dielectric-dependent range-separated hybrid r2SCAN gives O_Sn defect in a free-standing SnO monolayer an upper limit of the stable charge-state range of 1 e and a q_min (stable charge states) of -2 e.
r2SCAN+rVV10 gives a Si atom (bonded to 2 N and 2 C) of intact adsorbed SiMe2(NMe2)2 on bare (10-10) face of AlN (coverage = 1.08/nm2) (remark: at best metastable, as a reacted form is lower) a bond distance R(Si–N) of 1.82 Å, a shortest Si–C bond length of 1.85 Å, a longest Si-C bond distance of 1.87 Å and a z − z(top heavy atom of the adsorbate-free surface) of 2.9 Å.
HSE06 ΔSCF on r2SCAN geometries predicts that a Ti-on-Hf substitution in m-hafnium dioxide (charge 0, atom: O with 1 Ti at 1.89 Å and 2 Hf at 2.11 to 2.18 Å, 1.9 Å from the defect) (remark: such values missed their lab check) has an O 1s BE shift referenced to the same crystallographic site in the pristine host of 0.13 eV and an O 1s core-level shift with respect to the site-averaged pristine bulk value of -0.12 eV.
r2SCAN+rVV10 predicts that the etch step *RuO + *F → RuOF(g) (the Ru is an adatom, and takes F from the terrace) on Ru(0001) with 1.0×10¹⁴ F/cm² on its terrace (1.01 nm² surface cell) (remark: not checked against measurements; a higher saddle may lie on the way; a structure isn't fully relaxed; the open-shell product is less sure; the saddle may be that of another motion) has a largest cumulative energy rise from any state to a later one on the reaction and desorption pathway of 5.08 eV.